Computed values

Q: What does rev-vdW-DF2 give for 2H-WSe2 (space group P63/mmc) (-3% uniaxial strain along [0001])?
A: The E(ε) − E(0) is 3.612 meV per atom and the uniaxial tensile stress (negative in compression) is -1.931 GPa.